First-principles data

PBEsol on HSE06 geometries gives a substitutional Zn impurity at the Si site (Zn_Si) in zinc-blende SiC (3C polytype, charge 0, spin 1, about C3v symmetry, nucleus: C with 4 Si at 1.89 to 1.90 Å, 2.96 Å from the atom with the most spin, mean of 6 alike) a carbon-13 contact hyperfine coupling of 4.33 MHz, a ¹³C anisotropic hyperfine parameter b (A∥ = a + 2b) of 2.57 MHz and a local spin population from Voronoi analysis of 0.048 electrons. HSE06 hybrid DFT predicts that a substitutional Ag dopant (Ag_C) in cubic diamond (C) (charge +2, spin 1/2, about C3v symmetry, nucleus: C with 4 C at 1.49 to 1.56 Å and 1 Ag at 2.53 Å, 1.49 Å from the atom with the most spin, mean of 3 alike) has a carbon-13 contact hyperfine coupling of -20.6 MHz, a ¹³C anisotropic hyperfine parameter b (A∥ = a + 2b) of 1.67 MHz, a local spin population from Voronoi analysis of 0.003 electrons, an integrated s spin density inside the atomic PAW sphere of -0.003 electrons and a p contribution to the site's PAW-sphere spin magnetisation of -0.008 electrons. HSE06 hybrid DFT predicts that a substitutional C impurity at the O site (C_O) in β-Ga2O3 (charge -1, spin 1/2, on the O site with 3 Ga at a mean 1.87 Å, about Cs symmetry, nucleus: C with 3 Ga at 1.87 to 1.90 Å, part of the defect and with the most spin) has a carbon-13 contact hyperfine coupling of 81.7 MHz, a ¹³C anisotropic hyperfine parameter b (A∥ = a + 2b) of 69.4 MHz, a local spin population from Voronoi analysis of 0.808 electrons, an integrated s spin density inside the atomic PAW sphere of 0.025 electrons and a p contribution to the site's PAW-sphere spin magnetisation of 0.392 electrons. DD-PBE0 on HSE06 geometries gives a vacancy–C defect pair (V_Al–C_Al) in α-Al2O3 (charge +3, spin 5/2, about C1 symmetry, nucleus: C with 3 O at 1.28 to 1.29 Å, part of the defect, 6.87 Å from the atom with the most spin) a carbon-13 contact hyperfine coupling of 0.01 MHz, a ¹³C anisotropic hyperfine parameter b (A∥ = a + 2b) of 0.21 MHz and a local spin population from Voronoi analysis of 0.000 electrons. HSE06 hybrid DFT predicts that C on B's site next to C on B's site in BN in F-43m (charge -1, spin 1/2, about C1 symmetry, nucleus: C with 1 C at 1.45 Å and 3 N at 1.47 to 1.49 Å, part of the defect, 1.45 Å from the atom with the most spin) (remark: this charge is never the stable one) has a carbon-13 contact hyperfine coupling of -20.2 MHz, a ¹³C anisotropic hyperfine parameter b (A∥ = a + 2b) of -2.96 MHz, a local spin population from Voronoi analysis of 0.004 electrons, an integrated s spin density inside the atomic PAW sphere of -0.003 electrons and a p contribution to the site's PAW-sphere spin magnetisation of -0.007 electrons. r2SCAN on HSE06 geometries predicts that a Nb–C defect pair (Nb_Zr–C_O) in baddeleyite (ZrO2) (charge 0, spin 1/2, on the O site with 4 Zr at a mean 2.21 Å, about C1 symmetry, nucleus: C with 1 Nb at 2.01 Å and 3 Zr at 2.27 to 2.38 Å, part of the defect and with the most spin) (remark: this charge is never the stable one; in a test radical the isotropic part was over 25% off the all-electron value) has a carbon-13 contact hyperfine coupling of 82.3 MHz and a ¹³C anisotropic hyperfine parameter b (A∥ = a + 2b) of 58.1 MHz. HSE06 hybrid DFT predicts that a Sc–C defect pair (Sc_Hf–C_O) in monoclinic HfO2 (charge 0, spin 1/2, on the O site with 3 Hf at a mean 2.08 Å, about C1 symmetry, nucleus: C with 1 O at 1.39 Å, 2 Hf at 2.25 to 2.49 Å and 1 Sc at 2.29 Å, part of the defect and with the most spin) has a carbon-13 contact hyperfine coupling of 63.6 MHz, a ¹³C anisotropic hyperfine parameter b (A∥ = a + 2b) of 59.9 MHz, a local spin population from Voronoi analysis of 0.645 electrons, an integrated s spin density inside the atomic PAW sphere of 0.020 electrons and a p contribution to the site's PAW-sphere spin magnetisation of 0.328 electrons.